Computed values

* BaMn2Ge2 (space group I4/mmm), Cs(Ba), 1 out of 5: AM05 density of states within about 0.4 eV of the Fermi energy 0.631 states/eV per atom, degree of spin polarisation around EF -38.78 %, net magnetic moment of the simulation cell (spin only) 21.98 μ_B, max. atomic spin moment ms 2.322 μ_B
* Y2PdAg (space group P4/mmm): r2SCAN+SOC density of states within about 0.4 eV of the Fermi energy 0.658 states/eV per atom
* fluorite-type PtSn2 (space group Fm-3m): DFT (PBEsol) density of states within about 0.4 eV of the Fermi energy 0.368 states/eV per atom
* Hf2Fe7 (space group C2/m), neutral O interstitial, 36-atom cell: r2SCAN+rVV10 density of states within about 0.4 eV of the Fermi energy 0.562 states/eV per atom, degree of spin polarisation around EF -23.35 %, net magnetic moment of the simulation cell (spin only) 63.09 μ_B, max. atomic spin moment ms 2.741 μ_B
* Ti3Al2 (space group R-3m), Hf(Ti) (next to 7 Al and 7 Ti), 1 out of 21: HLE17 (remark: doubtful) density of states within about 0.4 eV of the Fermi energy 0.767 states/eV per atom, degree of spin polarisation around EF -16.19 %, net magnetic moment of the simulation cell (spin only) 10.64 μ_B, max. atomic spin moment ms 1.253 μ_B
* GaGe2Sb (space group I-42d): HSEsol density of states within about 0.4 eV of the Fermi energy 0.024 states/eV per atom
* Sc3In2Al (space group P4/mmm): DFT (PBEsol) density of states within about 0.4 eV of the Fermi energy 0.828 states/eV per atom
* HfTiS2Se2 (space group P3m1), N(S) (site 2 of 4), 1 out of 12: rVV10 density of states within about 0.4 eV of the Fermi energy 0.254 states/eV per atom
* Mn3Pt (space group Pm-3m), Ru(Mn), 4.17% Ru-doped: DFT (PBEsol) (remark: doubtful) density of states within about 0.4 eV of the Fermi energy 0.851 states/eV per atom, degree of spin polarisation around EF -2.27 %, max. atomic spin moment ms 2.727 μ_B
* La6In2GaGe (space group F222): DFT-LDA density of states within about 0.4 eV of the Fermi energy 0.850 states/eV per atom
* Sn5Ge7 (space group P3), In(Sn) (next to 1 Ge and 3 Sn), 1 out of 15: DFT-LDA density of states within about 0.4 eV of the Fermi energy 0.138 states/eV per atom
* Zr5Pt3 (space group P63/mcm): DFT (PBEsol) density of states within about 0.4 eV of the Fermi energy 1.091 states/eV per atom